r2SCAN on HSE06 geometries gives a defect pair of a substitutional lutetium impurity at the hafnium site and a substitutional carbon impurity at the oxygen site (Lu_{Hf}–C_{O}) in monoclinic hafnium oxide (charge 0, spin 1/2, on the O site with 3 Hf at a mean 2.08 Å, about C1 symmetry, nucleus: O with 3 Hf at 2.04 to 2.13 Å, 2.72 Å from the atom with the most spin) a Voronoi atomic spin population ρ of 0.034 electrons.
hybrid DFT (HSE06) gives a defect pair of a native carbon interstitial and a substitutional magnesium impurity at the silicon site (C_{i}–Mg_{Si}) in 4H-silicon carbide (4H polytype, charge -1, spin 1/2, on the quasi-cubic site of Si, about Cs symmetry, nucleus: Si with 4 C at 1.82 to 1.91 Å, 3.28 Å from the atom with the most spin, mean of 2 alike) a Voronoi atomic spin population ρ of 0.006 electrons, a net s-electron spin within the atom's projector augmented-wave sphere of 0.001 electrons and a d-orbital spin population in the atom's PAW sphere of 0.001 electrons.